formula  space group  case  functional  magnetic moment [μ_B/atom]
Pt4NiCo5  Cmmm, #65  -  r2SCAN+rVV10  1.24
Co2Pt  I4/mmm, #139  (110) facet, 9.3 Å film  DFT (r2SCAN)  1.43